Computed values

Q: What does PBE0@PBE give for GaB$_{2}$N$_{2}$As [Cm, no. 8]?
A: The calculated minimum direct band gap is 2.417 eV.